Simulation summary

NiAg₈ intermetallic (#139)
functional: PET-OMat-S (machine-learned potential)
remark: without LO-TO splitting
highest phonon wavenumber at q = 0 (without LO–TO splitting): 158 cm-1